Formula; System; Method; Height of its centre of mass above the sheet's mid-plane [Å]; Radial distance of the mass center from the surface normal through the defect center [Å]; Acute angle between the molecule's axis and the sheet's normal [degrees]; Charge carried by the molecule according to Bader partitioning [e]; Distance between the closest pair of molecule C and sheet H atoms [Å]; Distance between the closest pair of molecule O and sheet H atoms [Å]
one CO2 molecule on free-standing monolayer h-BN with a ten-atom hole (two fused rings) whose 8 rim atoms each carry one H; at the permeation transition state, relaxed defect with two inequivalent sides, one labeled upper; r2SCAN+rVV10; -0.36; 0.17; 31; -0.04; 2.45; 2.48